CCSD(T)//PBE0-D3(BJ) predicts that the gas-phase reaction Al(CH3CH(CH2)CH3)I2 → AlI2 + CH3CH(CH2)CH3 (remark: not checked against measurements) has a reaction enthalpy at 298 K of 321.4 kJ/mol.

ωB97M-V//ωB97X-D3(BJ) predicts that the gas-phase ion-pair formation e⁻ + Si(OtBu) → Si⁻ + OtBu⁺ (rearranged) + e⁻ (remark: not checked against measurements) has a thermochemical threshold energy at 0 K of 9.17 eV.